DFT-LDA run on WTi₂ZrN₂ (space group Amm2), (010) face, 6.9 Å thick film finished: calculated band gap = 0.00 eV
GGA-PBEsol run on VMg₂O₃ (space group Immm), neutral vanadium vacancy defect (Va_V), supercell of 48 atoms (remark: doubtful: the moment doesn't fit the electron count, so bands are partly filled on this k-mesh) finished: total magnetization of the cell = 1.74 Bohr magnetons, maximum local spin moment = 2.040 Bohr magnetons
r2SCAN meta-GGA run on TiSe (space group P-6m2), (11-20) surface, 8.4 Å film finished: work function Φ = 3.87 eV
v2-sregTM run on gersdorffite (nickel arsenic sulfide) (space group P2₁3), neutral nickel on the arsenic site (Ni_As), supercell of 24 atoms finished: density of states within about 0.4 eV of the Fermi energy = 0.524 states/eV per atom, spin polarisation of the electronic states near the Fermi level = -14.41 %, total magnetization of the cell = 3.68 Bohr magnetons, maximum local spin moment = 1.007 Bohr magnetons
HSE06 hybrid DFT run on In₄Ag₂PdLa (space group R-3m) finished: density of states within about 0.4 eV of the Fermi energy = 0.352 states/eV per atom
GGA-PBEsol run on Pd₃Ge₄ (space group R-3m), (11-20) face, 3.9 Å thick film finished: work function Φ = 4.83 eV
MS-PBEl run on Zr3MoRh2 (space group P4/mmm), neutral Rh vacancy, 24-atom cell, from the pure elements (remark: doubtful: it includes the strain energy of another functional's geometry) finished: defect formation enthalpy ΔH_f = 2.63 eV
BLYP run on BaIrSbO6 (space group P312), (11-20) surface, 5.3 Å film finished: E_vac − E_VBM = 4.88 eV